DFT results

r²SCAN run on ZrCr2 (I41/amd) finished: mass per unit volume = 6.47 g/cm³, E_coh per atom = 4.10 eV atom⁻¹, density of states at the Fermi level = 0.758 per eV per atom; vs measured: ZrCr2 (phase not stated): density 6.8 g/cm³
r²SCAN run on PdAl2O4 (P-1) finished: mass per unit volume = 5.17 g/cm³, ΔE vs. competing phases = 178 meV per atom, E_coh per atom = 5.59 eV atom⁻¹
r²SCAN run on CrTe2 (Pa-3) finished: mass per unit volume = 6.69 g/cm³, ΔE vs. competing phases = 69 meV per atom, E_coh per atom = 2.99 eV atom⁻¹, density of states at the Fermi level = 0.57 per eV per atom
r2SCAN+U+rVV10 run on NiCoO3 (R3c) finished: mass per unit volume = 6.31 g/cm³, density of states at the Fermi level = 0.112 per eV per atom
r²SCAN run on LaCu5Si (Cmcm) finished: mass per unit volume = 7.72 g/cm³, ΔE vs. competing phases = 89 meV per atom, E_coh per atom = 4.22 eV atom⁻¹, density of states at the Fermi level = 0.42 per eV per atom
r2SCAN+U run on CrF3 (Pnma) finished: mass per unit volume = 3.79 g/cm³, ΔE vs. competing phases = 5 meV per atom; vs measured: CrF3 (rhombohedral, R-3c): density 3.78 g/cm³ (specific gravity)
r²SCAN run on Ra3BaBi2O9 (P-1), NM calculation finished: mass per unit volume = 8.42 g/cm³, E_coh per atom = 4.51 eV atom⁻¹
r2SCAN+rVV10 run on CuSnP (Pnma) finished: mass per unit volume = 5.83 g/cm³, E_coh per atom = 3.73 eV atom⁻¹, density of states at the Fermi level = 0.036 per eV per atom
r2SCAN+rVV10 run on Ti2SnO6 (P2/c) finished: mass per unit volume = 5.37 g/cm³, ΔE vs. competing phases = 13 meV per atom, E_coh per atom = 6.27 eV atom⁻¹
r²SCAN run on RuOs2O6 (Pnnm) finished: mass per unit volume = 10.04 g/cm³, ΔE vs. competing phases = -1 meV per atom, E_coh per atom = 5.51 eV atom⁻¹, density of states at the Fermi level = 0.33 per eV per atom
r2SCAN+rVV10 run on V2O5 (Pnma) finished: mass per unit volume = 3.49 g/cm³, E_coh per atom = 5.91 eV atom⁻¹; vs measured: V2O5 (Pmmn): cohesive energy 5.56 eV per atom; V2O5 (orthorhombic, Pmmn): density 3.35 g/cm³ (theoretical density)
r²SCAN run on Ni6Ir (R-3), NM calculation finished: mass per unit volume = 11.75 g/cm³, E_coh per atom = 4.94 eV atom⁻¹, density of states at the Fermi level = 1.895 per eV per atom
r²SCAN run on Fe2Ru2CuGa7 (C2) finished: mass per unit volume = 8.75 g/cm³, ΔE vs. competing phases = 186 meV per atom, E_coh per atom = 3.93 eV atom⁻¹, density of states at the Fermi level = 0.37 per eV per atom
r2SCAN+rVV10 run on YBi2SbTe6 (Pm) finished: mass per unit volume = 6.70 g/cm³, ΔE vs. competing phases = 17 meV per atom, E_coh per atom = 3.30 eV atom⁻¹
r2SCAN+U run on Cu5FeRh6O13 (Pmn21) finished: mass per unit volume = 6.80 g/cm³, ΔE vs. competing phases = 21 meV per atom
r²SCAN run on Cs2KOsO6 (Pmn21) finished: mass per unit volume = 5.25 g/cm³, ΔE vs. competing phases = 28 meV per atom, E_coh per atom = 4.16 eV atom⁻¹
r²SCAN run on CaAl2HfO6 (Pnnm) finished: mass per unit volume = 5.53 g/cm³, ΔE vs. competing phases = 93 meV per atom, E_coh per atom = 6.66 eV atom⁻¹
r²SCAN run on Li2Fe2Ru2O9 (P3c1) finished: mass per unit volume = 5.34 g/cm³, ΔE vs. competing phases = 18 meV per atom, E_coh per atom = 4.91 eV atom⁻¹
r2SCAN+U run on MgCo2O3 (P4/mmm) finished: mass per unit volume = 5.51 g/cm³, ΔE vs. competing phases = -2 meV per atom
r²SCAN run on Sr3ZrSe5 (Pnma) finished: mass per unit volume = 4.41 g/cm³, ΔE vs. competing phases = 120 meV per atom, E_coh per atom = 4.63 eV atom⁻¹
r2SCAN+rVV10 run on ZnGa2HfS6 (P1) finished: mass per unit volume = 4.57 g/cm³, ΔE vs. competing phases = 24 meV per atom, E_coh per atom = 4.43 eV atom⁻¹
r2SCAN+rVV10 run on CuGe2Sb2 (P4/mmm) finished: mass per unit volume = 6.95 g/cm³, ΔE vs. competing phases = 218 meV per atom, E_coh per atom = 3.35 eV atom⁻¹, density of states at the Fermi level = 0.42 per eV per atom
r²SCAN run on BaY2TiO6 (R3) finished: mass per unit volume = 5.51 g/cm³, ΔE vs. competing phases = 49 meV per atom, E_coh per atom = 6.79 eV atom⁻¹
r²SCAN run on Co2(CN2)N (P-4m2) finished: mass per unit volume = 4.24 g/cm³, ΔE vs. competing phases = 158 meV per atom, E_coh per atom = 5.09 eV atom⁻¹, density of states at the Fermi level = 0.36 per eV per atom